DFT results

crystal, symmetry, theory, remark, result
magnesium antimonide (Mg3Sb2), P-3m1, HSE06, -, calculated least direct gap 1.82 eV
Rh1 Si1 Te1, Pbca, HSEsol, -, calculated least direct gap 1.00 eV; calculated band gap with spin-orbit coupling 0.86 eV; density 7.81 g/cm³; energy above competing phases 8 meV/atom
ordered K0.5Li0.5ZnAs, P-3m1, HSE06, -, calculated least direct gap 1.19 eV
As2 F7 Hf1 Pr3, P-3, HSE06, 4f levels left out, calculated least direct gap 1.35 eV
O5 Sc2 Ti1, Cmc21, r2SCAN, -, calculated least direct gap 3.75 eV
Cs5 Ni1 O6, P-1, r²SCAN+U, -, calculated least direct gap 0.38 eV; calculated band gap with spin-orbit coupling 0.22 eV
GaPSe4, P-42c, HSE06, -, calculated least direct gap 2.48 eV
pyrochlore lutetium titanate, -, PBEsol, -, calculated least direct gap 2.63 eV